First-principles data

PBEsol run on Cd2HgS2Te (Imm2), -1.5% (010) biaxial strain finished: strain energy = 3.099 meV/atom, direction-averaged in-plane stress σip (positive for tension) = -1.188 GPa